TM run on tetragonal Ba2Ga7Mg [#115] (remark: doubtful: it includes the strain energy of another functional's geometry) finished: enthalpy of formation = -0.46 eV per atom
DFT-LDA run on trigonal C2S2Ti3Zr (11-20) surface [#156], film thickness 6.5 Å (remark: doubtful: it includes the strain energy of another functional's geometry) finished: γ_surf = 2.68 J/m2